First-principles data

pristine (-111) facet of m-HfO2, F atom (in F4Ta; bonded to Ta; one of 2 alike) of reacted TaF5 (split into F4Ta (on Hf and O) and F (on Hf)), adsorption density 0.76 nm⁻² / HSE06 ΔSCF on r²SCAN+rVV10 geometries (remark: its lab check passed, but had no case like this; other products may be lower) / binding energy E_b of the fluorine 1s level with respect to the vacuum level of the surface without adsorbates (calibrated to one measured line) 689.96 eV
simulation model 2 of a non-crystalline SiO2 layer over non-crystalline InGaZnO4, added F atom (bonded to 2 In at 2.10 to 2.24 Å with an angle of 111°; 0.9 Å into the amorphous InGaZnO4 from the interface) at an O vacancy with added 2 F (charge 0; at the interface) in a stack / PBEsol ΔSCF on HSE06 geometries (remark: atoms' shifts narrowly missed their lab check; one small model of the interface) / XPS binding energy of F 1s from the valence-band edge of amorphous InGaZnO4, with single-line calibration to experiment 682.86 eV
(101)-oriented α-cristobalite SiO2 with surface concentrations of 2.4 × 10¹⁴ OSi(CH3)3/cm² and 2.4 × 10¹⁴ OH/cm², F atom (in F3S; bonded to S; F-S 1.73 Å; one of 2 alike) of reacted SF4 (split into CH3F3S (with CH3 from the slab, with no bond to the surface) and F (on Si)), adsorption density 0.61 nm⁻² / HSE06 ΔSCF on r²SCAN+rVV10 geometries (remark: its lab check passed, but had no case like this; one of several forms of this termination; other products may be lower) / binding energy E_b of the fluorine 1s level with respect to the vacuum level of the surface without adsorbates (calibrated to one measured line) 689.89 eV
AlN(0001), with three F for every four top Al atoms, surface F atom (bonded to H and Al; donating an H bond to Br; level with the adsorbate-free surface's top heavy atom) beside reacted HBr (split into Br (on Al) and H (on F)), coverage 1.00 per nm² / r²SCAN ΔSCF on r²SCAN+rVV10 geometries (remark: its lab check passed, but had no case like this; the slab has an unscreened polarization field; the slab's own field lowers the top's lines by roughly 0.55 eV against the substrate's; other products may be lower) / binding energy E_b of the fluorine 1s level with respect to the vacuum level of the surface without adsorbates (calibrated to one measured line) 693.67 eV
bare Ta(110), F atom (bonded to 3 Ta of the surface; one of 5 alike) of reacted SF6 (split into FS (on Ta) and 5 × F (on Ta)), coverage 0.81 per nm² / RPBE ΔSCF on r²SCAN+rVV10 geometries (remark: its lab check passed, but had no case like this; other products may be lower) / F 1s core-level binding energy relative to E_F (calibrated against one experimental peak) 685.44 eV
bare bixbyite In2O3(111), F atom (bonded to Mo, and to In of the surface; one of 2 alike) of intact adsorbed MoF6, coverage 0.56 per nm² / HSE06 ΔSCF on r²SCAN+rVV10 geometries (remark: its lab check passed, but had no case like this; partly dissociated, with a bond stretched by over 18%; at best metastable, as a reacted form is lower; a bond of the surface opens) / binding energy E_b of the fluorine 1s level with respect to the vacuum level of the surface without adsorbates (calibrated to one measured line) 689.01 eV
bare (0001) β-Si3N4, F atom (in C5HF6O2; bonded to C; one of 6 alike) of reacted hexafluoroacetylacetone (enol) (split into C5HF6O2 (on N and Si) and H (on N)), adsorption density 0.67 nm⁻² / PBEsol ΔSCF on r²SCAN+rVV10 geometries (remark: its lab check passed, but had no case like this; the surface is metastable, as it has a lower form; other products may be lower) / binding energy E_b of the fluorine 1s level with respect to the vacuum level of the surface without adsorbates (calibrated to one measured line) 693.07 eV
uncovered (111) face of copper, F atom (bonded to C; one of 2 alike) of intact adsorbed CF2, adsorption density 1.14 nm⁻² / RPBE ΔSCF on r²SCAN+rVV10 geometries (remark: its lab check passed, but had no case like this) / F 1s core-level binding energy relative to E_F (calibrated against one experimental peak) 685.90 eV
clean InP(110) surface, F atom (bonded to 2 In of the surface; one of 2 alike) of reacted ClF3 (split into Cl (on In and P), 2 × F (on In) and F (on P)), adsorption density 0.68 nm⁻² / PBEsol ΔSCF on r²SCAN+rVV10 geometries (remark: its lab check passed, but had no case like this; other products may be lower) / binding energy E_b of the fluorine 1s level with respect to the vacuum level of the surface without adsorbates (calibrated to one measured line) 688.90 eV
hydroxylated hexagonal La2O3(0001) (10.0 OH/nm²), F atom (bonded to 3 La of the surface) of reacted XeF2 (split into Xe (with no bond to the surface) and 2 × F (on La)), adsorption density 0.83 nm⁻² / HSE06 ΔSCF on r²SCAN+rVV10 geometries (remark: its lab check passed, but had no case like this; one of several forms of this termination; the surface is metastable, as it has a lower form; other products may be lower; a little less sure, as it converged slowly) / binding energy E_b of the fluorine 1s level with respect to the vacuum level of the surface without adsorbates (calibrated to one measured line) 687.34 eV
clean TiN(100) surface, F atom (bonded to Ti of the surface; one of 3 alike) of reacted SF4 (split into FS (on Ti) and 3 × F (on Ti)), adsorption density 0.86 nm⁻² / PBEsol ΔSCF on r²SCAN+rVV10 geometries (remark: its lab check passed, but had no case like this; other products may be lower) / F 1s core-level binding energy relative to E_F (calibrated against one experimental peak) 683.85 eV
bare anatase TiO2(101), F atom (bonded to Ti of the surface; F-surface Ti 1.75 Å) of reacted XeF2 (split into Xe (with no bond to the surface) and 2 × F (on Ti)), coverage 0.86 per nm² / PBEsol ΔSCF on r²SCAN+rVV10 geometries (remark: its lab check passed, but had no case like this; other products may be lower) / binding energy E_b of the fluorine 1s level with respect to the vacuum level of the surface without adsorbates (calibrated to one measured line) 689.71 eV